Calculations on AuCuO (space group P2₁/m) with HSEsol yield a calculated E_gap of 1.4 eV. Calculations on Pd₄Sn₂BiSb (space group I4̄m2) (on the lattice of Au4Sn2BiSb) with HSE06 yield a calculated E_gap of 0.0 eV. With HSE06+D3(BJ), we obtain for In₃Ga₃Se₄Te₂ (space group Cm) a calculated E_gap of 1.2 eV. With r²SCAN, we obtain for Ba₂IrPtS₆ (space group Fm3̄m) a calculated E_gap of 0.0 eV. With HSE06, we obtain for Sr4SbNBr2 (space group P21/m) a calculated E_gap of 1.0 eV. With MN15, we obtain for BaSrAu₂O₈ (space group P1) a calculated E_gap of 3.8 eV. With HSE06, we obtain for SbP (space group C2/m) a calculated E_gap of 0.0 eV. Calculations on In₂GaAs₃ (space group I4/mmm) with HSE06 yield a calculated E_gap of 0.0 eV. With HSE06+D3, we obtain for RuN₃O₃I (space group P6₃mc) (on the lattice of RuN3O3Br) a calculated E_gap of 1.8 eV. With PBEsol, we obtain for MgZn5Se6 (space group P3m1) (on the lattice of MgZn5S6) a calculated E_gap of 1.9 eV. With rVV10, we obtain for C12H12Br4CuN2 (space group P-1) (at 4 GPa) a calculated E_gap of 0.0 eV. With HSE06, we obtain for Ir₄Rh₄Zn₄Al₃In (space group P4̄2m) a calculated E_gap of 0.0 eV. With HISS, we obtain for HfAl₃C₂N₂ (space group C2/m) a calculated E_gap of 0.0 eV. Calculations on SbP5 (space group Cm) (-4.5% biaxial strain in the (001) plane, other dimensions held) with rev-vdW-DF2 yield a calculated E_gap of 0.0 eV. Calculations on Sc4PdPt2Ga (space group R-3m) (+1.5% uniaxial strain along [0001]) with optB86b-vdW yield a calculated E_gap of 0.0 eV. Calculations on MoN (space group Pnma) (-1.6% uniaxial strain along [001]) with LAK yield a calculated E_gap of 0.0 eV. When unstrained MoN (hexagonal, ordered, P63mc) is measured, the band gap is 0 eV (a metal, no gap).